gaseous RuH(CO), name: carbonylhydridoruthenium / B2GP-PLYP-D3(BJ)//ωB97X-D3(BJ) (remark: not checked against measurements; a ground state's spin is unsure; spin-contaminated) / adiabatic electron affinity (EA_a): 1.04 eV / VDE (anion): 2.00 eV
gaseous NC4H8, name: the neutral radical of the pyrrolidino ligand / ωB97M-V//ωB97X-D3(BJ) / adiabatic electron affinity (EA_a): 0.50 eV
gaseous BCl2Br, name: bromodichloroborane / CCSD(T)//ωB97X-D3(BJ) (remark: not checked against measurements) / adiabatic electron affinity (EA_a): 0.65 eV / VDE (anion): 1.80 eV
gaseous InCpCl, name: chloro(cyclopentadienyl)indium / ωB97M-V//ωB97X-D3(BJ) (remark: not checked against measurements) / adiabatic electron affinity (AEA) for forming the rearranged anion: 3.08 eV
gaseous Zr(NMe2)2(OH)2, name: bis(dimethylamido)dihydroxozirconium / ωB97M-V//ωB97X-D3(BJ) (remark: not checked against measurements; the ion is at best metastable) / adiabatic electron affinity (EA_a): -0.49 eV / VDE (anion): 0.59 eV
gaseous TeHF, name: fluorohydridotellurium / ωB97M-V//ωB97X-D3(BJ) / adiabatic electron affinity (EA_a): 1.18 eV
gaseous CHF2Cl, name: chlorodifluoromethane / r2SCAN-D4//ωB97X-D3(BJ) (remark: not checked against measurements) / adiabatic electron affinity (AEA) with the anion as a loose complex of fragments: 0.60 eV
gaseous BH(NEt2), name: (diethylamido)hydridoboron / B2GP-PLYP-D3(BJ)//ωB97X-D3(BJ) (remark: not checked against measurements; the ion is at best metastable) / adiabatic electron affinity (EA_a): -0.19 eV / VDE (anion): 0.08 eV